First-principles data

formula & case & theory & remark & core-level Zn 2p binding-energy shift (relative to its element's mean in the defect-free film) [eV] \\
\hline
InGaZnO$_4$ in a low-density amorphous state at 5.24 g/cm³ & Zn atom (with a share of the trapped electrons; neighbours O at 2.00, 2.07 and 2.14 Å; nearest metal Ga at 2.55 Å; 1.75 Å from the defect) at an O vacancy (charge 0; the missing O was bonded to 1 Ga and 2 Zn; nearest metals Ga at 1.6 Å, Zn at 1.7 Å, Zn at 2.1 Å, Zn at 2.9 Å and Ga at 3.0 Å) & LAK ΔSCF on r²SCAN geometries & not checked against measurements; a learned potential made the glass; includes a lasting rearrangement of the glass & -0.03 \\